Simulation summary

Within r2SCAN+rVV10, a single Cr atom adsorbed at an A-type, square-microfaceted step of Rh(111) (remark: this method missed its lab check on barriers; the slab's magnetism may be an artefact) is found to have an E_a for hopping on the upper terrace of 0.101 eV, a barrier to adatom hopping along the ascending step edge, on the lower terrace side of 0.415 eV, a descent saddle-point energy for the hop mechanism, relative to the upper-edge adsorption site of 0.459 eV, an Ehrlich–Schwoebel barrier for hopping (step-descent saddle energy minus terrace saddle energy) of 0.546 eV, an activation energy for step descent via the exchange mechanism, starting at the upper edge of 0.539 eV and an ES barrier for descent by exchange, E_saddle(step) − E_saddle(terrace) of 0.626 eV.
Within r2SCAN+rVV10, a single Ru atom adsorbed at an A-type, square-microfaceted step of Mg(0001) (remark: this method missed its lab check on barriers; the adatom is metastable, as it's lower once it enters or rearranges the surface; it may sink or react before it hops) is found to have an E_a for hopping on the upper terrace of 0.076 eV, a barrier to adatom hopping along the ascending step edge, on the lower terrace side of 0.811 eV, an activation energy for step descent via the exchange mechanism, starting at the upper edge of 0.076 eV and an ES barrier for descent by exchange, E_saddle(step) − E_saddle(terrace) of 0.000 eV.
a single Pd atom adsorbed at an A-type, square-microfaceted step of Au(111) was studied in r2SCAN+rVV10 (remark: this method missed its lab check on barriers), where its E_a for hopping on the upper terrace equals 0.149 eV, its barrier to adatom hopping along the ascending step edge, on the lower terrace side equals 0.592 eV, its descent saddle-point energy for the hop mechanism, relative to the upper-edge adsorption site equals 0.587 eV, its Ehrlich–Schwoebel barrier for hopping (step-descent saddle energy minus terrace saddle energy) equals 0.373 eV, its activation energy for step descent via the exchange mechanism, starting at the upper edge equals 0.170 eV and its ES barrier for descent by exchange, E_saddle(step) − E_saddle(terrace) equals -0.044 eV.